DFT results

amorphous Zr₆₁Ni₃₉ with an Ni vacancy, mean of the per-site values | r2SCAN meta-GGA (remark: not checked against measurements; a learned potential made the glass; only 2 sites gave a value; sites were chosen for an easy hop of the host's atom) | vacancy hopping barrier through exchange with a neighbouring Ni atom 0.29 eV